At the LAK on r2SCAN geometries level, a Zn atom (neighbours O at 1.95, 2.00, 2.11, 2.16 and 2.17 Å; nearest metal In at 3.16 Å; 4.5 Å from the defect) at interstitial H (charge 0; as H on metal; nearest metals Zn at 1.8 Å, Zn at 2.4 Å, Ga at 2.4 Å, In at 2.5 Å and In at 2.9 Å) in amorphous form of InGaZnO4 (remark: a learned potential made the glass; this form is never the stable one in HSE06) shows a Ns↑ − Ns↓ in the atom's PAW sphere of -0.001 electrons, a l = 1 projected spin population in the atom's PAW augmentation sphere of 0.001 electrons and an on-site d spin population (PAW sphere) of 0.008 electrons.